Simulation summary

r²SCAN predicts that the coincidence interface of Ir(111) with TiN(001) (coincidence-site match of 16:11 surface cells, θ = 4.3°, TiN strain 3.6%, 0.3%) (remark: an idealized interface; the partner is strained, as a thick film wouldn't be; a lower structure may exist) has a nearest-neighbor Ir-N distance across the interface of 2.13 Å and a nearest-neighbor Ir-Ti distance across the interface of 2.52 Å.